{"compound": "decomposition of surface-bound RuCl2(CO) to surface-bound RuCl(CO) and chlorine adatom on Ru(0001)", "method": "rev-vdW-DF2", "remark": "this method missed its lab check; the saddle is mainly another motion than the bond's breaking", "reaction barrier measured from the adsorbed reactant [eV]": 0.08}
{"compound": "elementary step CH2CH* + * → CH2* + CH* on Mo(111)", "method": "r2SCAN+rVV10//rev-vdW-DF2", "remark": "the same calculation in rev-vdW-DF2 missed its lab check", "reaction barrier measured from the adsorbed reactant [eV]": 0.66}
{"compound": "the reaction CH2CHC(O)CHCHCHC* → CH2CHC(O)CHCCHC* + H* on Rh(111)", "method": "RPBE//rev-vdW-DF2", "reaction barrier measured from the adsorbed reactant [eV]": 0.68}